LC-ωPBE-D3(BJ)/SMD//B3LYP-D4 predicts that Si-N bond scission by aqueous HF in Si(NH2)3-NHSiH3 (a model cluster for Si3N4) (3 additional explicit water molecules, 1 M etchant, associative mechanism) (remark: this method missed its lab check; in ωB97M-V/SMD it lies below a neighboring minimum, so is no barrier from that side) has a Gibbs free energy of the second transition state (H transfer) relative to the separated reactants at 25 °C of -1.2 kJ/mol and a relative Gibbs energy of TS4 (Si-N bond breaking, 25 °C, separated reactants set to zero) of -4.0 kJ/mol.
r²SCAN gives the polar o-phase of HfO2 (Pca2₁) ((001) film, equibiaxial strain -1%, single domain, long axis labelled 1, polarization axis labelled 3 with its sense taken from the fluorite parent) (remark: not checked against measurements) an elastic stiffness C11 of 438 GPa, an elastic stiffness C22 of 427 GPa, an elastic stiffness C33 of 428 GPa, an elastic stiffness C23 of 144 GPa, an elastic stiffness C13 of 129 GPa and an elastic stiffness C12 of 177 GPa.
rev-vdW-DF2 predicts that the surface reaction CH3CHCH* → CH3CCH* + H* on the Si-terminated PtSi(011) surface (axes b < a < c) (remark: this method missed its lab check) has an energy barrier for the surface reaction from the adsorbed initial state of 1.45 eV.
r²SCAN gives a Ga atom (bonded to 5 O; to 4 O without the defect; 2.39 Å from the defect) at an O vacancy (charge +2; the missing O was bonded to 2 In and 1 Ga; nearest metals In at 2.3 Å, In at 2.3 Å, Ga at 2.4 Å, Zn at 2.6 Å and Zn at 3.4 Å) in non-crystalline In–Ga–Zn oxide with [In]:[Ga]:[Zn] = 4:2:3 (remark: such values missed their lab check; a learned potential made the glass) a ⁷¹Ga quadrupole coupling constant (C_Q) of 30.9 MHz and an EFG tensor asymmetry of 0.88.
ωB97M-V//ωB97X-D3(BJ) predicts that the gas-phase proton-transfer reaction BBr3 + HI → BBr2I + HBr has a quantum tunnelling correction factor at 100 °C from the Eckart model for the highest transition state of 1.7, a quantum tunnelling correction factor at 200 °C from the Eckart model for the highest transition state of 1.4, a quantum tunnelling correction factor at 300 °C from the Eckart model for the highest transition state of 1.2 and a quantum tunnelling correction factor at 400 °C from the Eckart model for the highest transition state of 1.2.
r²SCAN predicts that a Zn atom (bonded to 4 O; 2.36 Å from the defect) at interstitial H (charge -1; as a hydroxyl; nearest metals Zn at 2.4 Å, Zn at 2.4 Å, Ga at 3.1 Å, In at 3.4 Å and Ga at 3.4 Å) in non-crystalline In–Ga–Zn oxide with [In]:[Ga]:[Zn] = 1:1:4 (remark: not checked against measurements; a learned potential made the glass; metals trap two of the electrons, and in HSE06 such forms are almost never as stable as charge +1; without the cell's charged background, about 0.2 eV higher per unit of positive charge; with the core hole its sign may differ) has an initial-state Zn 1s core-level binding energy shift relative to the Zn average in the defect-free film of -0.30 eV and a defect-induced initial-state shift in the Zn 1s binding energy of the same atom of -0.11 eV.
HSE06 on r2SCAN geometries predicts that an O atom (bonded to 3 In and 1 Zn; 3.39 Å from the defect) at interstitial H (charge -1; as H on metal; nearest metals Zn at 1.7 Å, In at 1.8 Å, Ga at 2.9 Å, Zn at 3.0 Å and In at 3.2 Å) in a-InGaZnO4 (remark: such values missed their lab check; a learned potential made the glass; usually not the lowest form at this charge; includes a lasting rearrangement of the glass; the sign means little, as η is near 1) has a ¹⁷O quadrupolar coupling constant C_Q of -1.82 MHz.
r2SCAN ΔSCF on r2SCAN+rVV10 geometries predicts that a Si atom (in SiH2; bonded to 2 H, and to F and Al of the surface) of reacted SiH2 (turned into FH2Si (with F from the slab, on Al)) on Al2O3(0001) (α phase, fluorinated, bridging F: 15.3 nm⁻²) (surface concentration Γ = 0.73 nm⁻²) (remark: its lab check passed, but had no case like this; other products may be lower) has an E_B(Si 2p3/2) (adsorbate-free surface E_vac = 0, calibrated to one experimental line) of 106.52 eV.
rev-vdW-DF2 predicts that NH3/β-Mo2N(001) (mixed Mo/N termination) (remark: this method missed its lab check; the program warned about an electronic state) has an E_ads (negative if bound) of -1.28 eV.
BEEF-vdW + harmonic transition-state theory on rescaled rev-vdW-DF2 geometries and vibrations predicts that inward diffusion of H at the Si-terminated Mo3Si(110) surface (1.5 H atoms/nm², from its most stable site on the surface to that up to 2.15 Å deep, no tunneling) (remark: not checked against measurements) has a log10 k (k in s⁻¹) at 200 °C of 2.4, a log10 k (k in s⁻¹) at 300 °C of 4.2 and a log10 k (k in s⁻¹) at 400 °C of 5.5.
RPBE gives As diffusion along the Σ5 (210)[001] symmetric tilt grain boundary in fcc Cu (remark: the same calculation in r2SCAN missed its lab check) an energy of substitutional As relative to the lowest-energy As configuration there of 0.00 eV, an energy of the As_Cu–v_Cu pair above the most favourable As configuration there of 0.34 eV and an energy difference between the As interstitial or interstitialcy and the most stable state of As there of 0.28 eV.
RPBE//rev-vdW-DF2 predicts that the reaction Rh(EtCp)(chd)(g) + 26 H2O(g) → Rh(s) + 13 CO2(g) + 69/2 H2(g) (chd: 1,3-cyclohexadiene) (remark: this method missed its lab check, putting depositions too far uphill) has an E_elec(products) − E_elec(reactants) of 10.79 eV, a reaction free energy ΔG(T = 200 °C, p_i = 1 bar for each gas) of -5.79 eV, a reaction free energy ΔG(T = 300 °C, p_i = 1 bar for each gas) of -7.98 eV and a reaction free energy ΔG(T = 400 °C, p_i = 1 bar for each gas) of -10.26 eV.